Calculated properties

r2SCAN+rVV10 run on BPSG dielectric containing three boron and two phosphorus atoms per 14 silicon atoms (represented by Si28B6P4O75), reaction P-O + CH3OH → P-OCH3 + H-O of one molecule with one P-O bond, product structure for a typical bond of length 1.59 Å, where the P under attack has 4 O neighbors and the departing O has 1 P and 1 Si, at 129° to the bond (remark: the glass is a bond-switching model) finished: Bader charge on P at the site of attack = 3.76 e, net Bader charge on the departing O = -1.46 e, atoms-in-molecules (AIM) net charge of the molecule's oxygen = -1.37 e, q_Bader(transferred H) = 0.65 e